{"compound": "Ba2Se3", "space_group": "I41md", "system": "(110) surface, 10.7 Å film", "method": "rev-vdW-DF2", "ionization potential (IP) [eV]": 4.84}
{"compound": "Fr2RbLuF6", "space_group": "Fm-3m", "system": "(110) surface, 10.2 Å film", "method": "HISS", "ionization potential (IP) [eV]": 9.24}
{"compound": "rubidium potassium cadmium phosphide Rb2K2CdP2", "space_group": "R-3m, no. 166", "system": "(11-20) surface, 8.7 Å film", "method": "r2SCAN+D3(BJ)", "ionization potential (IP) [eV]": 2.77}
{"compound": "magnesium cadmium mercury sulfide Mg2Cd2HgS5", "space_group": "Cm, no. 8", "system": "(010) surface, 6.1 Å film", "method": "rSCAN", "ionization potential (IP) [eV]": 6.21}